At the r2SCAN with semicore states level, a Zn atom (bonded to 4 O at 1.90 to 2.19 Å) in InGaZnO4 quenched into the amorphous state at 270 K ps⁻¹ (defect-free, quenched sample 5) (remark: such values missed their lab check; a learned potential made the glass) shows a ⁶⁷Zn quadrupolar coupling constant C_Q of -32.2 MHz.